Computed values

Compound	Space group	System	Functional	Remark	Result
a-SiO<sub>2</sub> (4.1 OH/nm²)	-	AsH3 adsorbed, in-plane cell area 1.45 nm²	r²SCAN+rVV10	one patch of a glass that a learned potential made; the slab has a lower form	change in the cell's dipole moment on adsorption (positive if its positive end points outward) 0.02 e Å; zero-point correction to the adsorption energy 0.05 eV; harmonic entropy of adsorption (250 °C, 1 bar) -123 J/(mol K)
adsorbed Cu monomer on a pseudomorphic Nb double layer on Mo(110)	-	-	r²SCAN+rVV10	not checked against measurements; the added element's arrangement is assumed	hopping diffusion barrier in the easiest direction 0.243 eV
bare CoSi2(111), ending in a Si-Co-Si trilayer	-	C atom (in C4H10Ga; bonded to 2 H, C and Ga; one of 2 alike) of reacted GaEt3 (split into C4H10Ga (on Co and Si) and C2H5 (on Si)), coverage 0.91 per nm²	PBEsol ΔSCF on r²SCAN+rVV10 geometries	not checked against measurements; other products may be lower	core-level C 1s binding-energy shift (relative to C bonded to 2 H, C and Ga in gaseous GaEt3, after adding the adsorbate-free surface's work function) -1.31 eV
the gas-phase dissociation TiH(NHMe)3⁻ → TiH(NHMe)2 + NHMe⁻	-	-	ωB97M-V//ωB97X-D3(BJ)	not checked against measurements	dissociation energy at 0 K 3.58 eV
splitting of GeH(SiH<sub>3</sub>)<sub>2</sub>-GeH<sub>3</sub> (a cluster standing in for SiGe) at its Ge-Ge bond by HF in water	-	1 M etchant, +3 explicit H2O, direct reaction, no adduct formed	PBE0-D3(BJ)/SMD//B3LYP-D4	this method missed its lab check; ωB97M-V's barriers for Ge and SiGe are far above those from measured etch rates	Gibbs energy barrier at 25 °C (largest rise from the reactants or any minimum reached first) 174.8 kJ/mol; log10 of the Eyring rate per bond in s⁻¹ (25 °C, 1 mol/L of etchant) -17.8
loss of F⁻ from SnHF on gas-phase electron attachment to leave neutral SnH	-	-	r²SCAN-D4//ωB97X-D3(BJ)	not checked against measurements	thermochemical threshold energy at 0 K 1.66 eV
amorphous InGaZnO4 of low density (5.53 g/cm³)	-	H atom (of a hydroxyl; nearest O at 0.988 and 1.79 Å; its O has Ga at 1.88 Å (which has 4 O), In at 2.18 Å (5 O)) at interstitial H (charge +1; as a hydroxyl; nearest metals Ga at 2.3 Å, In at 2.8 Å, In at 2.9 Å, In at 3.2 Å and In at 3.3 Å)	LAK on r²SCAN geometries	such values missed their lab check, which had only other elements; a learned potential made the glass	quadrupole coupling C_Q of ²H 0.226 MHz; field-gradient asymmetry η 0.11
Zr<sub>5</sub>Pd<sub>9</sub>P<sub>7</sub> (zirconium palladium phosphide)	Amm2, orthorhombic	r2SCAN-optimized geometry with lattice parameters a < c < b	LAK	-	ballistic conductance per area (across the (001) plane) 0.151 ×10¹⁵ S/m²; ballistic conductance per area (across the (100) plane) 0.132 ×10¹⁵ S/m²; ballistic conductance per area (across the (010) plane) 0.105 ×10¹⁵ S/m²; ballistic conductance per area (across the (110) plane) 0.132 ×10¹⁵ S/m²; ballistic conductance per area (across the (101) plane) 0.151 ×10¹⁵ S/m²; ballistic conductance per area (across the (011) plane) 0.151 ×10¹⁵ S/m²
theta-Al2O3	C2/m	Ga on Al's site next to a vacancy of Al, in the lowest form on its migration path	HSE06	a rival form or path lies close; not checked against measurements	lowest principal value of the elastic dipole (positive if it expands the crystal) (charge -3, Fermi level at the valence band top) -5.6 eV; middle principal value of the elastic dipole (positive if it expands the crystal) (charge -3, Fermi level at the valence band top) 9.3 eV; highest principal value of the elastic dipole (positive if it expands the crystal) (charge -3, Fermi level at the valence band top) 14.5 eV
rs-Al<sub>0.67</sub>Sc<sub>0.33</sub>N doped with 2.08 cation% Ca and 2.08 anion% O	-	unstressed, disorder represented by a single Al<sub>31</sub>Sc<sub>16</sub>CaN<sub>47</sub>O quasirandom cell	r²SCAN+rVV10	-	volume per cation site 18.95 Å³
gas-phase reaction AlH2(NMe2) → AlH3 + MeN=CH2	-	-	PBE0-D3(BJ)	-	magnitude of the transition state's imaginary frequency 490 cm-1; C-H distance in the transition state (breaking bond) 1.873 Å; Al-N distance in the transition state (breaking bond) 2.001 Å; Al-H distance in the transition state (forming bond) 1.691 Å
bare Mo(110) versus amorphous Ta2O5 with 4.7 OH per nm²	-	initial uptake of tetrakis(dimethylamido)molybdenum with no inhibitor, precursor at 10 Pa	transition-state theory on r²SCAN+rVV10 (no better than guessing on published processes)	this method missed its lab check on sticking probabilities; first steps on ideal surfaces, not a film's selectivity; one patch of a glass that a learned potential made; the slab has a lower form; this approach missed its lab check on selectivity; uptake on Mo(110) may be too high	log10 of the uptake rate on Mo(110) over that on Ta2O5 (150 °C) 0.0; log10 of the uptake rate on Mo(110) over that on Ta2O5 (250 °C) 0.1; log10 of the uptake rate on Mo(110) over that on Ta2O5 (350 °C) 0.6